Computed values

At the derived from HSE06, and from the study of a defect (r²SCAN, against HSE06's band edges, with one trapped carrier's self-interaction removed) level, Na on Ca's site in Ca3B2N4 (I213) shows a ΔE between dopant acceptor level EA and nearest band edge of 1.48 eV.

According to r2SCAN, the (112) facet of Zn2SnS4 (I-4, #82) has a specific surface energy of 0.56 J m-2.

At the HSE06 level, Y2GeO4S (Pbcm, #57) shows a formation energy from the elements of -2.72 eV per atom.

At the r²SCAN+rVV10 level, the (110) facet of Rb4CrSe4 (P42/nmc, #137) shows a specific surface energy of 0.18 J m-2.

According to r2SCAN, Cu3VO4 (P-43n, #218) has a magnetic moment per atom of 0.00 Bohr magnetons per atom.

At the r2SCAN level, Ti30WMo6N39 (P-31m, #162) shows a crystallographic density Dx of 6.18 g cm⁻³, a formation energy with respect to competing phases of 42 meV atom⁻¹, a cohesive energy of the solid of 6.47 eV per atom and a density of states at the Fermi level of 0.41 per eV per atom.

According to r2SCAN, the (3-1-21) facet of CuAu3Be4 (R3, #146) has a specific surface energy of 1.45 J m-2.

According to r²SCAN+D4, HgF2 (P-3m1, #164) has a crystallographic density Dx of 9.10 g cm⁻³ and a formation energy with respect to competing phases of 98 meV atom⁻¹.

At the r2SCAN level, CsSc2OTeSe (P4mm, #99) shows a crystallographic density Dx of 4.73 g cm⁻³, a formation energy with respect to competing phases of 51 meV atom⁻¹, a cohesive energy of the solid of 4.91 eV per atom and a density of states at the Fermi level of 0.43 per eV per atom.

According to r²SCAN+rVV10, Sn2GeI6 (Fdd2, #43) has a formation energy from the elements of -0.40 eV per atom.

At the r²SCAN+rVV10 level, Nb4Mo10P7S14 (P321, #150) shows a sliding barrier ΔE_slide of 0.28 meV/Å^2 and a sliding barrier ΔE_slide (larger value if there are two inequivalent gaps) of 0.74 meV/Å^2.

According to r2SCAN, ThMg35B72 (P6/mmm, #191) has a volume per atom of 9.7 Å³/atom.

At the r2SCAN level, the (10-10) facet of Hf3V2Si3 (P63/mcm, #193) shows a specific surface energy of 2.14 J m-2.

According to r²SCAN+rVV10, Sc5BiSb4 (P63/mmc, #194) has a crystallographic density Dx of 5.88 g cm⁻³, a formation energy with respect to competing phases of 7 meV atom⁻¹, a cohesive energy of the solid of 4.55 eV per atom and a density of states at the Fermi level of 0.18 per eV per atom.

At the a search for hops corrected in HSE06 (with a learned potential, which alone relaxed some or all structures) level, Tl2WO4 (C2, #5) (ion: Tl, by: vacancy, directions: 1) shows a HSE06 migration energy for vacancy-mediated Tl diffusion along the most favorable pathway of 0.44 eV.

According to r²SCAN+rVV10, Pr2ThS5 (Pnma) has a shear modulus of elasticity of 42 GPa and a tensile modulus of 106 GPa.

At the r²SCAN+D4 level, As2Se3 (R3c, #161) shows a magnetic moment per atom of 0.00 Bohr magnetons per atom.

At the r2SCAN level, the (11-26) facet of GdRh3 (R-3m, #166) shows a workfunction of 4.03 eV.

At the r2SCAN level, the neutral O vacancy (Vac_O) in La3ThV4O12 (Pm, #6) (O-rich conditions) shows an E_form of 5.93 eV.

According to r2SCAN, the (021) facet of Na7CuGa8Si16O48 (C2, #5) has a specific surface energy of 0.86 J m-2.

At the BEEF-vdW level, Li9La2Mg3As7 (P-6) (compare: mixture) shows an energy of formation ΔEf at the BEEF-vdW level of -0.862 eV per atom, a BEEF-vdW ensemble spread in E_form of 0.147 eV per atom, a spread of ΔE = E − E(competing-phase mixture) of 11 meV atom⁻¹ and an ensemble probability of stability against decomposition into its competing phases of 0.00 %.

At the r²SCAN+U level, TlAl7Cr7SnSb8O48 (P1) shows a volume per atom of 10.3 Å³/atom.

At the r²SCAN+U level, Pt2AuCrO6 (C2/m, #12) shows an incompressibility of 105 GPa.

At the r²SCAN+D4 level, BiCuS2 (Pnma) shows an incompressibility of 59 GPa.